Within r²SCAN, orthorhombic Sr$_{2}$Ir$_{3}$As$_{4}$ (space group Fmmm) is found to have a quadrupole coupling size (As) of 104 MHz and a highest NQR line (As) of 52.3 MHz.

Within r²SCAN+U, cebaite Ba$_{3}$Ce$_{2}$(CO$_{3}$)$_{5}$F$_{2}$ is found to have a computed least direct gap of 1.99 eV.